First-principles data

With r2SCAN molecular dynamics, we obtain for the recoil ejection of AlF2 from the surface of reconstructed OH-terminated amorphous Al$_{2}$O$_{3}$ surface with 1.8 HF/nm² added (AlF$_{2}$ recoiling as a unit along the outward normal, bound to the surface by 2 Al–O bonds, its Al initially 1.68 Å below the uppermost atom, 1.11 nm² supercell at 0 K) (remark: not checked against measurements; may be off, as the trajectory didn't conserve energy well; a learned potential made the glass; the threshold for a recoil of one of its atoms alone could be quite different) an E$_{th}$ (Al ejected as Al$_{2}$F$_{2}$O(OH)$_{2}$) of 18.3 eV.
With r2SCAN meta-GGA, we obtain for Co on the Al site at the coincidence interface between RuAl(110) and Ta-terminated TaN(0001) in the WC structure (area per solute 1.51 nm², supercell with 6:10 surface cells, rotation angle 24.7°, in-plane strains in TaN of 1.6% and -0.5%) (remark: not checked against measurements; an idealized interface, with no sites tried inside the TaN) an E$_{seg}$,min (from a substitutional site in bulk RuAl, negative if bound) of -0.18 eV.